Relaxed structures from a DFT study of a kink in the step along [1-11] on the (110) surface of Ta (Im-3m); unreconstructed

They can include metastable forms, forms that only their symmetry keeps from distorting, and reference structures, such as a clean host or a free molecule. Many lattices were held, and may come from another functional.

A slab (83 Ta atoms), relaxed in PBEsol:
83
Lattice="12.6063 0 0 1.0683 9.6505 0 0 0 23.9" pbc="T T F"
Ta 3.612 5.033 6.284
Ta 0.856 5.561 6.347
Ta 10.677 6.163 6.501
Ta 7.856 6.711 6.683
Ta 5.071 7.344 6.731
Ta 2.344 7.788 6.84
Ta 12.177 8.392 6.996
Ta 9.406 8.953 7.121
Ta 6.627 9.558 7.267
Ta 2.724 0.5 7.42
Ta 12.541 1.069 7.516
Ta 9.759 1.658 7.649
Ta 7.004 2.262 7.761
Ta 4.26 2.818 7.899
Ta 1.543 3.447 7.992
Ta 11.38 4.024 8.129
Ta 8.624 4.587 8.248
Ta 5.788 5.171 8.324
Ta 2.977 5.815 8.695
Ta 12.812 6.385 8.811
Ta 10.036 6.966 8.955
Ta 7.265 7.552 9.119
Ta 4.492 8.143 9.256
Ta 1.712 8.746 9.368
Ta 11.535 9.337 9.505
Ta 7.69 0.275 9.625
Ta 4.911 0.861 9.77
Ta 2.118 1.458 9.915
Ta 11.95 2.033 10.021
Ta 9.175 2.618 10.173
Ta 6.42 3.208 10.316
Ta 3.647 3.782 10.487
Ta 0.846 4.355 10.65
Ta 10.662 4.953 10.799
Ta 7.891 5.522 10.933
Ta 5.136 6.107 11.088
Ta 2.342 6.707 11.258
Ta 12.17 7.299 11.378
Ta 9.398 7.878 11.527
Ta 6.627 8.469 11.672
Ta 3.852 9.059 11.804
Ta 0 0 11.95
Ta 9.823 0.592 12.096
Ta 7.047 1.182 12.228
Ta 4.277 1.773 12.373
Ta 1.505 2.352 12.522
Ta 11.332 2.943 12.642
Ta 8.539 3.544 12.812
Ta 5.784 4.128 12.967
Ta 3.013 4.698 13.101
Ta 12.828 5.295 13.25
Ta 10.027 5.868 13.413
Ta 7.255 6.442 13.584
Ta 4.5 7.032 13.727
Ta 1.725 7.618 13.879
Ta 11.556 8.193 13.985
Ta 8.764 8.79 14.13
Ta 5.985 9.376 14.275
Ta 2.14 0.313 14.395
Ta 11.963 0.905 14.532
Ta 9.183 1.508 14.644
Ta 6.41 2.098 14.781
Ta 3.639 2.684 14.945
Ta 0.863 3.266 15.089
Ta 10.698 3.835 15.205
Ta 7.887 4.479 15.576
Ta 5.051 5.064 15.652
Ta 2.295 5.626 15.771
Ta 12.131 6.203 15.908
Ta 9.415 6.833 16.001
Ta 6.67 7.388 16.139
Ta 3.916 7.992 16.251
Ta 1.134 8.582 16.384
Ta 10.951 9.15 16.48
Ta 7.048 0.093 16.633
Ta 4.269 0.698 16.779
Ta 1.498 1.259 16.904
Ta 11.33 1.863 17.06
Ta 8.603 2.306 17.169
Ta 5.819 2.939 17.217
Ta 2.998 3.488 17.399
Ta 12.819 4.09 17.553
Ta 10.062 4.618 17.616

A slab (67 Ta atoms), relaxed in PBEsol:
67
Lattice="10.7621 0 0 -3.2536 9.1481 0 0 0 23.9" pbc="T T F"
Ta 6.954 4.935 6.359
Ta -1.11 5.595 6.407
Ta 1.648 6.24 6.588
Ta 4.479 6.851 6.769
Ta 7.239 7.552 6.856
Ta -0.752 8.233 7.04
Ta 2.002 8.882 7.18
Ta 7.965 0.401 7.352
Ta -0.045 1.098 7.524
Ta 2.705 1.787 7.666
Ta 5.48 2.498 7.812
Ta 8.268 3.206 7.962
Ta 0.255 3.909 8.13
Ta 2.987 4.564 8.31
Ta 5.741 5.27 8.632
Ta 8.492 5.951 8.783
Ta 0.479 6.634 8.957
Ta 3.223 7.318 9.109
Ta 5.977 8.023 9.284
Ta -2.014 8.711 9.462
Ta 4.007 0.251 9.615
Ta 6.746 0.932 9.778
Ta 9.5 1.622 9.943
Ta 1.487 2.303 10.092
Ta 4.224 2.968 10.277
Ta 6.988 3.639 10.52
Ta -1.018 4.34 10.698
Ta 1.739 5.026 10.881
Ta 4.482 5.717 11.1
Ta 7.251 6.406 11.291
Ta -0.755 7.079 11.429
Ta 2 7.765 11.614
Ta 4.748 8.457 11.787
Ta 0 0 11.95
Ta 2.76 0.691 12.113
Ta 5.509 1.383 12.286
Ta 8.263 2.069 12.471
Ta 0.257 2.742 12.609
Ta 3.026 3.431 12.8
Ta 5.769 4.122 13.019
Ta 8.527 4.808 13.202
Ta 0.52 5.509 13.38
Ta 3.284 6.18 13.623
Ta 6.022 6.845 13.808
Ta -1.992 7.526 13.957
Ta 0.762 8.216 14.122
Ta 3.501 8.898 14.285
Ta 9.523 0.437 14.438
Ta 1.531 1.125 14.616
Ta 4.286 1.83 14.791
Ta 7.029 2.514 14.943
Ta -0.984 3.197 15.117
Ta 1.767 3.879 15.268
Ta 4.522 4.584 15.59
Ta 7.253 5.239 15.77
Ta -0.76 5.942 15.938
Ta 2.028 6.65 16.088
Ta 4.803 7.361 16.234
Ta 7.554 8.05 16.376
Ta -0.456 8.747 16.548
Ta 5.506 0.266 16.72
Ta 8.261 0.915 16.86
Ta 0.27 1.596 17.044
Ta 3.03 2.297 17.131
Ta 5.861 2.909 17.312
Ta 8.619 3.553 17.493
Ta 0.554 4.213 17.541

A slab (63 Ta atoms), relaxed in PBEsol:
63
Lattice="12.6063 0 0 1.0683 9.6505 0 0 0 21" pbc="T T F"
Ta 12.597 1.222 6.291
Ta 9.837 1.755 6.357
Ta 7.056 2.347 6.511
Ta 4.229 2.916 6.681
Ta 1.444 3.55 6.71
Ta 11.327 3.987 6.84
Ta 8.564 4.581 6.999
Ta 5.793 5.15 7.115
Ta 3.009 5.758 7.249
Ta 12.768 6.351 7.432
Ta 9.969 6.937 7.535
Ta 7.193 7.52 7.627
Ta 4.439 8.138 7.756
Ta 1.672 8.687 7.904
Ta 11.566 9.316 8.019
Ta 7.738 0.241 8.162
Ta 4.983 0.81 8.267
Ta 2.142 1.391 8.317
Ta 11.942 2.032 8.696
Ta 9.183 2.595 8.827
Ta 6.413 3.176 8.954
Ta 3.635 3.768 9.106
Ta 0.857 4.359 9.239
Ta 10.681 4.965 9.358
Ta 7.902 5.566 9.488
Ta 5.125 6.15 9.603
Ta 2.338 6.738 9.741
Ta 12.141 7.35 9.926
Ta 9.385 7.92 10.051
Ta 6.616 8.493 10.157
Ta 3.852 9.085 10.295
Ta 0 0 10.5
Ta 9.823 0.566 10.705
Ta 7.059 1.158 10.843
Ta 4.29 1.73 10.949
Ta 1.534 2.301 11.074
Ta 11.337 2.912 11.259
Ta 8.55 3.5 11.397
Ta 5.773 4.084 11.512
Ta 2.993 4.685 11.642
Ta 12.817 5.291 11.761
Ta 10.04 5.882 11.894
Ta 7.262 6.474 12.046
Ta 4.491 7.055 12.173
Ta 1.733 7.619 12.304
Ta 11.533 8.26 12.683
Ta 8.691 8.841 12.733
Ta 5.937 9.41 12.838
Ta 2.109 0.335 12.981
Ta 12.003 0.964 13.096
Ta 9.236 1.512 13.244
Ta 6.482 2.13 13.373
Ta 3.706 2.714 13.465
Ta 0.907 3.299 13.568
Ta 10.666 3.893 13.751
Ta 7.882 4.501 13.885
Ta 5.11 5.07 14.001
Ta 2.348 5.664 14.16
Ta 12.231 6.1 14.29
Ta 9.445 6.735 14.319
Ta 6.619 7.304 14.489
Ta 3.838 7.895 14.643
Ta 1.077 8.429 14.709

A slab (51 Ta atoms), relaxed in PBEsol:
51
Lattice="10.7621 0 0 -3.2536 9.1481 0 0 0 21" pbc="T T F"
Ta -0.012 1.265 6.335
Ta 2.696 1.913 6.413
Ta 5.447 2.556 6.578
Ta 8.273 3.155 6.759
Ta 0.266 3.876 6.851
Ta 3.033 4.561 7.042
Ta 5.777 5.203 7.164
Ta 8.482 5.879 7.322
Ta 0.46 6.587 7.479
Ta 3.196 7.276 7.637
Ta 5.973 7.971 7.784
Ta -1.986 8.691 7.956
Ta 4.016 0.236 8.146
Ta 6.756 0.887 8.311
Ta 9.52 1.597 8.615
Ta 1.507 2.281 8.776
Ta 4.251 2.961 8.949
Ta 6.993 3.641 9.088
Ta -1.018 4.357 9.255
Ta 1.746 5.063 9.432
Ta 4.512 5.746 9.579
Ta 7.248 6.418 9.72
Ta -0.754 7.104 9.899
Ta 1.99 7.794 10.083
Ta 4.738 8.462 10.258
Ta 0 0 10.5
Ta 2.77 0.686 10.742
Ta 5.519 1.354 10.917
Ta 8.262 2.044 11.101
Ta 0.261 2.73 11.28
Ta 2.996 3.402 11.421
Ta 5.762 4.085 11.568
Ta 8.526 4.791 11.745
Ta 0.515 5.507 11.912
Ta 3.258 6.187 12.051
Ta 6.002 6.868 12.224
Ta -2.011 7.551 12.385
Ta 0.752 8.261 12.689
Ta 3.492 8.912 12.854
Ta 9.494 0.458 13.044
Ta 1.535 1.177 13.216
Ta 4.312 1.872 13.363
Ta 7.048 2.561 13.521
Ta -0.974 3.269 13.678
Ta 1.731 3.945 13.836
Ta 4.476 4.587 13.958
Ta 7.242 5.272 14.149
Ta -0.764 5.993 14.241
Ta 2.061 6.592 14.422
Ta 4.813 7.235 14.587
Ta 7.52 7.883 14.665
